First-principles data

Formula & Space group & Theory & Result \\
\hline
Sr2TiAlO6 & Fm-3m & MACE-MPA-0 (machine-learned potential) & shear modulus (VRH average) 76.08 GPa; Young's modulus E in the Hill approximation 195.7 GPa; second-order elastic constant C$_{11}$ 259.5 GPa; second-order elastic constant C$_{12}$ 98.59 GPa; second-order elastic constant C$_{44}$ 73.30 GPa; Poisson's ratio (Hill) 0.286 \\
IBrCl$_2$ & P$\bar{1}$ & DFT (LDA) & shear modulus (VRH average) 5.70 GPa; Young's modulus E in the Hill approximation 15.16 GPa; Poisson's ratio (Hill) 0.331 \\
Ga$_4$SiGeSe$_2$ & I$\bar{4}$ & PET-MAD-S 1.6+D3(BJ) (machine-learned potential) & shear modulus (VRH average) 32.12 GPa; Young's modulus E in the Hill approximation 81.96 GPa; highest phonon frequency at q = 0 for the cell used in the calculation 404.8 cm-1; Poisson's ratio (Hill) 0.276; longitudinal acoustic velocity (polycrystalline average) 4.633 km/s; polycrystalline transverse sound velocity 2.578 km/s \\
TaPdCu$_4$ & F$\bar{4}$3m & PET-OMat-S (machine-learned potential) & shear modulus (VRH average) 77.88 GPa; Young's modulus E in the Hill approximation 202.9 GPa; second-order elastic constant C$_{11}$ 272.8 GPa; second-order elastic constant C$_{12}$ 120.2 GPa; second-order elastic constant C$_{44}$ 78.98 GPa; Poisson's ratio (Hill) 0.302 \\